First-principles data

Compound, Symmetry, System, Theory, Remark, Electronic DOS in a window of about ±0.4 eV centered on the Fermi energy [states/eV per atom]
TiNbMn4, P63mc, -, DFT-PBEsol, -, 1.350
TaWN2, Pmm2, "oxygen replacing nitrogen (next to 4 Ta and 2 W), with 25% oxygen", DFT (r2SCAN), -, 0.492
Mo4BCP2, P-3m1, "Cl substituting for P, 1 in 8", DFT-PBE, -, 0.631
hexagonal Ta5Si3, P63/mcm, "neutral N interstitial, 32-atom cell", DFT-PBE, -, 0.474
KNi2In9, P6/mmm, "neutral missing nickel atom, 24-atom supercell", DFT (LDA), -, 0.358
HfTiGe2Si2, F222, -, rev-vdW-DF2, -, 0.359
SnGe9, Cm, "phosphorus replacing germanium (site 8 of 9), 1 of 27 replaced", DFT (r2SCAN), -, 0.133
ScHf3, P6_3/mmc, "zirconium replacing scandium, 1 of 6 replaced", revPBE, -, 0.894
Lu2AgTl, Fm-3m, "gold replacing silver, with 12.5% gold", WC, -, 0.677
KSnO3, P4mm, "Pb substituting for Sn, 25% Pb", DFT-PBEsol, doubtful, 0.738
AgGa2, P4/mmm, "neutral hydrogen at an interstitial site, 24-atom supercell", DFT-PBE, -, 0.312
AlB2-type magnesium diboride, P6/mmm, "cadmium replacing magnesium, 1 of 8 replaced", DFT (r2SCAN), -, 0.201